Q: What does RPBE//rev-vdW-DF2 give for the splitting of surface-bound HCHO into surface-bound CH<sub>2</sub> and O on the ruthenium (0001) surface already carrying 1.9 cyclopentadienyl ligands per square nanometer (slab area 1.59 × 10⁻¹⁴ cm² per cell) (remark: any barrier to entering the layer is left out)?
A: The transition-state energy relative to the gas-phase reactant is 0.40 eV.

Task: estimate the RPBE//rev-vdW-DF2 result for the reaction RuH2(PF3)4* → RuH2(PF3)3* + PF3* on Al-terminated RuAl(100) precovered with 13.6 H per nm² (1.61 nm² cell) (remark: any barrier to entering the layer is left out; only an estimate, as no saddle converged).
Answer: transition-state energy relative to the gas-phase reactant 1.09 eV

Q: What does RPBE//rev-vdW-DF2 give for the reaction HCOOH* → HCO* + OH* on Rh(111) precovered with 1.9 (Cp) per nm² (1.57 nm² cell) (remark: any barrier to entering the layer is left out)?
A: The transition-state energy relative to the gas-phase reactant is 0.86 eV.

Task: estimate the r2SCAN+rVV10//rev-vdW-DF2 result for the reaction AlI3* → AlI2* + I* on Al/Ni-terminated NiAl(110) precovered with 3.2 PF3 per nm² (0.94 nm² cell) (remark: the same calculation in rev-vdW-DF2 missed its lab check on clean surfaces' barriers; the saddle has no imaginary mode on a rigid slab; the layer rearranges into a higher form than its reference, and a lower one may exist; any barrier to entering the layer is left out; an earlier saddle may be higher; the top lies below the separated reactants or products).
Answer: transition-state energy relative to the gas-phase reactant -1.68 eV

Task: estimate the RPBE//rev-vdW-DF2 result for SiH(CH<sub>3</sub>)<sub>3</sub>* dissociation into SiH(CH<sub>3</sub>)<sub>2</sub>* and CH<sub>3</sub>* on Cu(111) (remark: a lower path, on which other bonds change too, may exist; only an estimate, as no saddle converged).
Answer: transition-state energy relative to the gas-phase reactant 1.87 eV

Q: What does RPBE//rev-vdW-DF2 give for the reaction cod* → cyclo[CH2CH2CHCHCH2CHCHCH]* + H* on Al/Cu-terminated θ-CuAl2(101) (cod: 1,5-cyclooctadiene)?
A: The transition-state energy relative to the gas-phase reactant is 1.45 eV.

Task: estimate the r2SCAN+rVV10//rev-vdW-DF2 result for the dissociation of adsorbed TaI<sub>5</sub> into adsorbed TaI<sub>4</sub> and I on the Cl-covered, Si-terminated TaSi<sub>2</sub>(10-12) surface (7.9 Cl nm⁻²) (slab area 1.53 × 10⁻¹⁴ cm² per cell) (remark: the same calculation in rev-vdW-DF2 missed its lab check on clean surfaces' barriers; the surface itself rearranges; counts from the reactant's rearranged layer; the top may be too high, as its layer is in a higher form than the reactant's; may include a further rebuilding of the surface; any barrier to entering the layer is left out; only an estimate, as no saddle converged).
Answer: transition-state energy relative to the gas-phase reactant 0.30 eV

Q: What does optB88-vdW//rev-vdW-DF2 give for the reaction AlI* → Al* + I* on Al/Rh-terminated RhAl(110) precovered with 8.9 O per nm² (1.01 nm² cell) (remark: the same calculation in rev-vdW-DF2 missed its lab check on clean surfaces' barriers; the surface itself rearranges; may include a further rebuilding of the surface; any barrier to entering the layer is left out)?
A: The transition-state energy relative to the gas-phase reactant is -3.25 eV.

Q: What does RPBE//rev-vdW-DF2 give for the reaction Si2H6* → SiH3SiH2* + H* on Si-terminated Mo3Si(110) precovered with 17.0 O per nm² (1.35 nm² cell) (remark: the layer has a lower arrangement that the search missed; the barrier may be too high, as the path starts above the reactants' lowest state; the surface itself rearranges; counts from the reactant's rearranged layer; the top may be too high, as its layer is in a higher form than the reactant's; the search may have missed a lower arrangement of the layer; may include a further rebuilding of the surface)?
A: The transition-state energy relative to the gas-phase reactant is 4.72 eV.

Task: estimate the r2SCAN+rVV10//rev-vdW-DF2 result for the reaction Ni(iPr-dad)2* → Ni(CH3CH(CH3)NCHCHNC(CH3)CH3)(iPr-dad)* + H* on Ni/Si-terminated NiSi(111) precovered with 3.9 I per nm² (1.54 nm² cell, iPr-dad: 1,4-diisopropyl-1,4-diazabutadiene) (remark: the same calculation in rev-vdW-DF2 missed its lab check on clean surfaces' barriers; any barrier to entering the layer is left out).
Answer: transition-state energy relative to the gas-phase reactant -0.90 eV

Q: What does rev-vdW-DF2 give for the reaction CH3CHCH2* → CH2CHCH2* + H* on Si-terminated IrSi(011) (axes b < a < c) precovered with 5.1 Cl per nm² (1.57 nm² cell) (remark: this method missed its lab check on clean surfaces' barriers; the layer rearranges into a higher form than its reference, and a lower one may exist; any barrier to entering the layer is left out)?
A: The transition-state energy relative to the gas-phase reactant is -0.08 eV.

Task: estimate the RPBE//rev-vdW-DF2 result for SiHCl<sub>3</sub>(ads) → SiHCl<sub>2</sub>(ads) + Cl(ads) on C54 TiSi<sub>2</sub>(111) (Si termination, CH<sub>3</sub>CH(CH<sub>3</sub>)O precoverage 4.4 nm⁻²) (slab area 1.36 × 10⁻¹⁴ cm² per cell) (remark: the layer has a lower arrangement that the search missed; the surface itself rearranges; counts from the reactant's rearranged layer; the search may have missed a lower arrangement of the layer; the barrier may be too low, as DFT didn't follow the whole path; a lower path may have been missed).
Answer: transition-state energy relative to the gas-phase reactant 2.75 eV